DFT results

* Pb2ZnF6 (Cmce, orthorhombic), element: F, temperature: 800, vacancies: 0: PET-MAD corrected by r2SCAN, by classical dynamics activation energy of F's diffusion in the perfect crystal, in dynamics under a potential corrected by DFT 2.10 eV